Computed values

bare Cu(100) substrate, ordered monolayer of the carboxylic acid C9H18O2 (R-COOH → RCOO* + ½ H2, R = octyl), packing density 5.26 molecules/nm², 2 per supercell
functional: rev-vdW-DF2
remark: this kind of calculation missed its lab check
coating thickness t (highest atom of the surface before coating to highest atom of the monolayer, H ignored): 11.4 Å

bare monoclinic ZrO2(-111), ordered monolayer of the phosphonic acid C10H6F17O3P (R-PO(OH)2 → RPO3H* + H*, R = 1H,1H,2H,2H-perfluorodecyl, H* on a surface anion), 3.38 molecules per nm², 3 per cell
functional: rev-vdW-DF2
remark: this kind of calculation missed its lab check; protons moved, so the layer isn't quite the equation's product
coating thickness t (highest atom of the surface before coating to highest atom of the monolayer, H ignored): 13.9 Å

hydroxylated α-Al₂O₃(0001) surface with 15.3 bridging OH groups per nm², ordered monolayer of the silanetriol C6H8O3Si (O-H* + R-Si(OH)3 → O-Si(OH)2R* + H2O, R = phenyl), packing density 3.41 molecules/nm², 2 per supercell
functional: rev-vdW-DF2
remark: this kind of calculation missed its lab check; the silanes aren't cross-linked
coating thickness t (highest atom of the surface before coating to highest atom of the monolayer, H ignored): 5.3 Å